{"formula": "Mg2TiSiO6", "sg": "No. 146", "case": "-3% uniaxial deformation along [1-100], cell otherwise fixed", "xc": "PBE", "mean NN distance [angstrom]": 1.850, "shortest bond length from Mg to its first coordination sphere [angstrom]": 2.006, "longest Mg bond length in the first coordination shell [angstrom]": 2.185}